{"formula": "SiO₂/Si(001) (model 3)", "case": "Si vacancy (charge -1; spin moment 1 μB; 8.8 Å into the Si from the interface; nearest its centre are Si at 0.8 Å, Si at 2.1 Å and Si at 2.2 Å) in a stack", "xc": "PBEsol on HSE06 geometries", "remark": "atoms' shifts narrowly missed their lab check; one small model of the interface; atoms move off their sites", "Si 2p ΔBE due to the defect (initial state, single atom, r = 3.6 Å from the defect centre) [eV]": -0.10, "initial-state contribution to the defect-induced Si 2p binding-energy shift ΔEB, averaged over 2 atoms at a distance of 3.7 Å from the defect center [eV]": -0.14, "defect-induced chemical shift of the silicon 2p binding energy (initial state, one atom, lower-valued of 2 environments at 3.8 Å from the defect centre) [eV]": -0.36, "defect-induced Si 2p XPS binding energy shift in the initial-state approximation, averaged over the 2 atoms forming the higher-valued of 2 sets located 3.8 Å from the center of the defect [eV]": -0.28, "initial-state contribution to the defect-induced Si 2p binding-energy shift ΔEB, averaged over 3 atoms at a distance of 3.9 Å from the defect center [eV]": -0.37, "Si 2p ΔBE due to the defect (initial state, single atom, r = 4.0 Å from the defect centre) [eV]": -0.22}